First-principles data

rev-vdW-DF2 run on W2MoReS8 (Pm), sheet, 1 layer finished: heat of formation = -0.8 eV per atom
MACE-MPA-0 (machine-learned potential) run on monoclinic Sn₂Pb₂Si₄C₅Ge₃ (#6) finished: heat of formation = 0.5 eV per atom
PBEsol run on tetragonal Na-Sn compound Na₃Sn (#139) finished: heat of formation = -0.1 eV per atom
rev-vdW-DF2 run on rhombohedral GeSb₂Se₂Te₂ (#160) finished: heat of formation = -0.2 eV per atom
r2SCAN run on tetragonal LiSbTe₂ (#113) (remark: doubtful: it includes the strain energy of another functional's geometry) finished: heat of formation = -0.5 eV per atom
LDA run on monoclinic Ge₅Si₉ (#5) finished: heat of formation = 0.0 eV per atom
SevenNet-l3i5 (machine-learned potential) run on triclinic In₄AlGaP₂As₄ (#1) finished: heat of formation = -0.3 eV per atom
LDA run on rhombohedral BiSbSeTe₂ (#160) finished: heat of formation = -0.2 eV per atom
PBEsol run on hexagonal Cu-Sn compound Cu₃Sn (#194) (remark: doubtful: it includes the strain energy of another functional's geometry) finished: heat of formation = 0.0 eV per atom; vs lab value: Cu3Sn (orthorhombic Cu3Ti type, Pmmn): formation enthalpy -32.8 kJ/mol
PBEsol run on monoclinic ordered Ta₀.₅Nb₁.₅CN (#6) finished: heat of formation = -0.8 eV per atom
PBEsol run on K2Ag4S3 (C2/m) finished: heat of formation = -0.5 eV per atom
PBEsol run on orthorhombic Ga₂AlPAs₂ (#44) finished: heat of formation = -0.4 eV per atom
MACE-MPA-0 (machine-learned potential) run on orthorhombic cobalt palladium nickel silicide CoPdNiSi₆ (#44) finished: heat of formation = -0.3 eV per atom
PET-OMat-S (machine-learned potential) run on Ca2PtZn (Amm2) finished: heat of formation = -0.7 eV per atom
PBEsol run on α-gallium phosphate (#152) (remark: doubtful: it includes the strain energy of another functional's geometry) finished: heat of formation = -2.1 eV per atom; vs lab value: formation enthalpy -1413 kJ/mol (trigonal)
LAK run on monoclinic BiSb₃Se₃Te₃ (#6), free-standing 2D crystal, 1-layer-thick film (remark: doubtful: it includes the strain energy of another functional's geometry) finished: heat of formation = -0.1 eV per atom
rev-vdW-DF2 run on matlockite-type PbFBr finished: heat of formation = -1.8 eV per atom
revPBE+D3(BJ) run on hexagonal calcium copper phosphide CaCuP (#194) finished: heat of formation = -0.9 eV per atom
PBE+D3(BJ) run on monoclinic MoReS₃Se (#6) finished: heat of formation = -0.6 eV per atom
PBE+D3(BJ) run on tetragonal tin copper oxide SnCuO₂ (#99) finished: heat of formation = -0.8 eV per atom
PBE+D3 run on monoclinic ordered Mg₀.₅Zn₀.₅Cl₂ (#12) (remark: doubtful: it includes the strain energy of another functional's geometry) finished: heat of formation = -1.6 eV per atom
PET-MAD-S 1.6 (machine-learned potential) run on trigonal Al₆As₂PSb₃ (#157) finished: heat of formation = -0.4 eV per atom
MACE-MPA-0 (machine-learned potential) run on δ-AuSn finished: heat of formation = -0.2 eV per atom; vs lab value: formation enthalpy -30.5 kJ/mol (hexagonal, 298 K)
PBE run on monoclinic ordered Sn₀.₃₇₅Si₀.₂₅Ge₀.₃₇₅ (#8) finished: heat of formation = 0.1 eV per atom